Simulation summary

* GeSiN2O [P21], +2% uniaxial strain along [010]: PBEsol (remark: doubtful) maximum first-shell O–neighbour separation r_max 1.779 Å
* lithium palladium oxide (Li2PdO2) [Immm], +3% biaxial strain in the (100) plane: PBE maximum first-shell O–neighbour separation r_max 2.068 Å, relative change in the (100) interplanar spacing -1.463 %
* CuIn2Al3O8 [Cm], -1.5% biaxial strain in the (001) plane: LDA maximum first-shell O–neighbour separation r_max 2.100 Å, relative change in the (001) interplanar spacing 1.699 %
* NaCo5O3F5 [Cm], -1.5% uniaxial strain along [010]: PBE (remark: not the ground state) maximum first-shell O–neighbour separation r_max 2.041 Å, average lateral strain 0.458 %
* BaSrZr2O6 [Amm2], -1% biaxial strain in the (001) plane: PBEsol maximum first-shell O–neighbour separation r_max 2.110 Å, relative change in the (001) interplanar spacing 0.789 %
* SnGe2SiO8 [Cmm2], -1% biaxial strain in the (001) plane: PBE maximum first-shell O–neighbour separation r_max 2.270 Å, relative change in the (001) interplanar spacing 0.656 %
* Bi4AsO4I [C2/m], +2.25% uniaxial strain along [100]: PBEsol maximum first-shell O–neighbour separation r_max 2.399 Å, average lateral strain -0.485 %
* HfZrTi2O8 [Pmmm], +1% biaxial strain in the (001) plane: PBE maximum first-shell O–neighbour separation r_max 2.149 Å, relative change in the (001) interplanar spacing -0.378 %
* LuScTa2O8 [P2], -3% uniaxial strain along [001]: PBEsol maximum first-shell O–neighbour separation r_max 2.260 Å, average lateral strain 0.950 %
* magnesium cobalt oxide (MgCoO2) [Pmc21], -2.25% biaxial strain in the (001) plane: PBEsol maximum first-shell O–neighbour separation r_max 1.975 Å, relative change in the (001) interplanar spacing 2.486 %
* CdSnSiGeO7 [P1], -2.4% uniaxial strain along [010]: r²SCAN maximum first-shell O–neighbour separation r_max 1.764 Å, average lateral strain 0.888 %
* MgCr2O4 [Cmc21], +1% uniaxial strain along [001]: PBE maximum first-shell O–neighbour separation r_max 2.272 Å, average lateral strain -0.235 %
* Hf3ZrO8 [Amm2]: PBE maximum first-shell O–neighbour separation r_max 2.082 Å
* AuAlSb4O12 [P2/m], +1.6% biaxial strain in the (010) plane: PBE maximum first-shell O–neighbour separation r_max 2.302 Å, relative change in the (010) interplanar spacing -1.420 %
* MgScYO4 [Aem2], at 12 GPa: PBE maximum first-shell O–neighbour separation r_max 2.236 Å, ΔV/V_0 -9.801 %
* GeSi2O6 [C222], -1% biaxial strain in the (100) plane: PBEsol maximum first-shell O–neighbour separation r_max 1.727 Å, relative change in the (100) interplanar spacing 0.992 %
* CaBaHfZrO6 [Pm], +1% uniaxial strain along [100]: r²SCAN maximum first-shell O–neighbour separation r_max 2.248 Å, average lateral strain -0.218 %
* indium copper oxide (InCu7O4) [P2/m], at 2 GPa: PBEsol maximum first-shell O–neighbour separation r_max 1.857 Å, ΔV/V_0 -2.576 %
* SnGeO4 [Pnc2], -3% biaxial strain in the (001) plane: r²SCAN maximum first-shell O–neighbour separation r_max 2.072 Å, relative change in the (001) interplanar spacing 3.231 %
* lead hafnium tin oxide (Pb2HfSnO6) [Pmm2], +2.4% biaxial strain in the (001) plane: PBEsol maximum first-shell O–neighbour separation r_max 2.109 Å, relative change in the (001) interplanar spacing -1.578 %
* lead(II) metavanadate [Pnma]: PBEsol maximum first-shell O–neighbour separation r_max 2.043 Å
* SnSi3O8 [C2], +3% biaxial strain in the (001) plane: PBEsol maximum first-shell O–neighbour separation r_max 1.635 Å, relative change in the (001) interplanar spacing 0.059 %
* niobium molybdenum oxide (Nb3MoO8) [C222]: PBEsol maximum first-shell O–neighbour separation r_max 2.171 Å
* zirconium orthogermanate [Cmmm]: PBEsol maximum first-shell O–neighbour separation r_max 2.113 Å